Calculated properties

| compound | symmetry | case | theory | remark | result |
|---|---|---|---|---|---|
| hafnium(IV) silicate | I4_1/amd, tetragonal | substitutional B on the Si site next to substitutional N on the O site (B(Si)–N(O)), charge -1, spin 1/2, about Cs symmetry, nucleus: Hf with 7 O at 2.11 to 2.36 Å and 1 N at 2.24 Å, 2.24 Å from the atom with the most spin | DD-PBE0 on HSE06 geometries | - | spin density integrated over the atom's Voronoi cell -0.007 electrons |
| aqueous [V(NH3)(H2O)5]²⁺ | - | octahedral, quartet | ωB97M-V/SMD//B3LYP-D4 with no outer waters | - | Wiberg index of the vanadium–ammine bond 0.31; lowest V–O(H2O) WBI 0.23; largest Wiberg index between vanadium and any aqua ligand 0.24 |
| 4H-carborundum | - | Ir interstitial defect (Ir(i)), 4H polytype, charge +1, atom: Si with 3 C at 1.81 to 2.00 Å and 1 Ir at 2.18 Å, 2.2 Å from the defect | PBEsol ΔSCF on r2SCAN geometries | such values missed their lab check; the frozen core may make Si's shifts 10 to 20% too large | Si 2p XPS chemical shift vs. the equivalent site in the defect-free crystal 0.38 eV; Si 2p core-level shift with respect to the site-averaged pristine bulk value 0.35 eV |
| [SiO2(OH)2]²⁻ + C6H6O3 ⇌ [SiO2(C6H5O3)(OH)]²⁻ + H2O in water | - | ligand, in any protonation state: maltolate | ωB97M-V/SMD//B3LYP-D4 with no outer waters | not checked against measurements, and ωB97M-V/SMD's mean absolute error on binding constants is 9.3 log units | logarithmic equilibrium constant log K at 25 °C -1.7; Δ_rG° at 25 °C 10.0 kJ/mol |
| amorphous Ga-Zn oxide (Ga:Zn = 2:1) | - | Ga atom (neighbours O at 1.82, 1.83 and 1.86 Å; H at 1.60 Å; nearest metal Ga at 2.95 Å; 1.6 Å from the defect) at an O vacancy holding two H (charge 0; as two H on metals; the missing O was bonded to 2 Ga and 1 Zn; nearest metals Ga at 1.7 Å, Ga at 1.9 Å, Zn at 2.0 Å, Zn at 3.0 Å and Ga at 3.1 Å) | HSE06 ΔSCF on r2SCAN geometries | not checked against measurements; a learned potential made the glass | Ga 2p core-level binding energy shift relative to the Ga average in the defect-free film -0.08 eV |
| the reaction CH3Br* → CH3* + Br* on Al-terminated D023-ZrAl3(110) | - | - | r2SCAN+rVV10//rev-vdW-DF2 | the same calculation in rev-vdW-DF2 missed its lab check | forward activation barrier from the adsorbed reactant 0.15 eV; transition-state energy referenced to the vapor-phase reactant -0.29 eV |
| IrAl | Pm-3m, cubic | substitutional Sb on the Al site (Sb(Al)) | RPBE on r2SCAN geometries | not checked against measurements; may not be converged with the cell's size | solution energy of Sb relative to bulk Sb and bulk Al 4.48 eV |
| monoclinic zirconium(IV) oxide | - | substitutional Al on the Zr site next to substitutional C on the O site (Al(Zr)–C(O)), charge 0, spin 1/2, on the O site with 3 Zr at a mean 2.09 Å, about C1 symmetry, nucleus: Zr with 7 O at 2.03 to 2.34 Å, 3.31 Å from the atom with the most spin | HSE | this charge is never the stable one; the isotropic part is numerically unsure by about 3 MHz; the isotropic part lacks core polarization | smallest-magnitude principal value of the ⁹¹Zr hyperfine tensor -6.95 MHz; intermediate-magnitude principal value of the ⁹¹Zr hyperfine tensor -7.54 MHz; ⁹¹Zr hyperfine interaction tensor eigenvalue of greatest magnitude -11.8 MHz |